Computed values

formula & case & functional & remark & result \\
\hline
Mo on Al's site near the interface of amorphous Al2O3 on monolayer MoS2 & 2.3 Å into the amorphous Al2O3 from interface 1, at a site bonded to 4 O & TASK & one site in one model; includes a wider rearrangement of the stack; not converged with the cell's size; a broken-symmetry spin state; its depth differs with its charge; the same calculation in HSE06 missed its lab check & effective correlation energy U (charge 0) 1.06 eV \\
interstitial H near the interface of amorphous Al2O3 on amorphous SiO2 & 3.6 Å into the amorphous SiO2 from interface 1, bonded to 1 O at charge +1, bonded to 1 Si at charge -1 & TASK & one site in one model; its depth differs with its charge; the same calculation in HSE06 missed its lab check & effective correlation energy U (charge 0) -2.50 eV \\
Ga vacancy near the interface of coherently strained Al0.25Ga0.75N on GaN(0001) & 1.0-Å depth in GaN relative to interface 1, (0001) (Ga-polar) GaN face adjoining Al0.25Ga0.75N, bonded to 4 N atoms & HISS & one site in one model; the same calculation in HSE06 missed its lab check & effective correlation energy U (charge -1) 0.55 eV; effective correlation energy U (charge -2) 0.42 eV \\
O_i near the SiO2/Al0.25Ga0.75N interfaces (polar faces of Al0.25Ga0.75N) & 2.4 Å into the Al0.25Ga0.75N from interface 2, the N face, (000-1), of Al0.25Ga0.75N against SiO2, bonded to 2 Al + 2 Ga at charge +2, bonded to 2 Al + 1 Ga at charge -2 & r2SCAN & one site in one model; includes a wider rearrangement of the stack; the defect moves or rebonds away from this site; its depth differs with its charge; the same calculation in HSE06 missed its lab check & effective correlation energy U (charge +1) -0.24 eV; effective correlation energy U (charge 0) 1.28 eV \\
interstitial O near the interface of SiO2 on Si0.5Ge0.5(001) strained to Si & 0.3 Å into the amorphous SiO2 from interface 1, bonded to 2 Si at charge 0, bonded to 2 Si at charge -2 & r2SCAN & one site in one model; its rebonding leaves an atom further out short of a bond; the same calculation in HSE06 missed its lab check & effective correlation energy U (charge 0) 5.12 eV; effective correlation energy U (charge -1) -2.51 eV \\
N_O near the a-HfO2/a-InGa3Zn2O8 interface & 5.5 Å deep in the a-HfO2 layer measured from interface 1, bonded to 4 Hf & r2SCAN & one site in one model; includes a wider rearrangement of the stack; the same calculation in HSE06 missed its lab check & effective correlation energy U (charge +2) 0.82 eV; effective correlation energy U (charge +1) -0.62 eV; effective correlation energy U (charge 0) 0.21 eV \\
interstitial oxygen near the interface between amorphous ZrO2 and the underlying amorphous Al2O3 & 3.2 Å inside a-ZrO2 from interface 2, coordinated by 2 O (q = +2) or 3 Zr (q = -2) & r2SCAN & one site in one model; the defect moves or rebonds away from this site; its depth differs with its charge; the same calculation in HSE06 missed its lab check & effective correlation energy U (charge 0) 0.58 eV; effective correlation energy U (charge -1) -0.11 eV \\
silicon vacancy close to the Si(001)/Si4O5N2 interface & 1.0 Å into the Si from interface 1, at a site bonded to 1 O + 3 Si & TASK & one site in one model; a nearby site is lower; a lower state of another sort isn't counted; not converged with the cell's size; the same calculation in HSE06 missed its lab check & effective correlation energy U (charge -1) 0.10 eV \\
Ga vacancy near the interface of coherently strained Al0.5Ga0.5N on GaN(0001) & interface 2: N-polar GaN(000-1) against Al0.5Ga0.5N, site 1.6 Å into GaN with 4 N neighbours & TASK & one site in one model; the same calculation in HSE06 missed its lab check & effective correlation energy U (charge -1) 0.43 eV; effective correlation energy U (charge -2) 0.48 eV \\
H interstitial near the interface of a-Al2O3 and the (-201) face of β-phase Ga2O3 & 0.2 Å into the β-Ga2O3 from interface 1, bonded to 1 O at charge +1, bonded to 3 Al at charge -1 & HISS & one site in one model; the same calculation in HSE06 missed its lab check & effective correlation energy U (charge 0) -3.40 eV \\
Mo on Si's site near the interface of amorphous SiO2 on monolayer MoS2 & 3.1 Å into the amorphous SiO2 from interface 2, at a site bonded to 4 O & HISS & one site in one model; includes a wider rearrangement of the stack; the defect moves or rebonds away from this site; not converged with the cell's size; the same calculation in HSE06 missed its lab check & effective correlation energy U (charge 0) 3.22 eV \\
HfO2/GaN(0001) interface with a nearby oxygen vacancy & 1.5 Å from the N-face GaN (000-1) interface (interface 2) into the amorphous HfO2, bonded to 3 Hf & HISS & one site in one model; a nearby site is lower; a lower state of another sort isn't counted; the defect moves or rebonds away from this site; a lower structure may be missing; the same calculation in HSE06 missed its lab check & effective correlation energy U (charge +1) 2.15 eV \\